Calculated properties

CuIr₂Sr₂ (#71), iridium-193 Mössbauer spectra | r2SCAN | Ir Mössbauer shift δ (w.r.t. Ir metal): 2.05 mm/s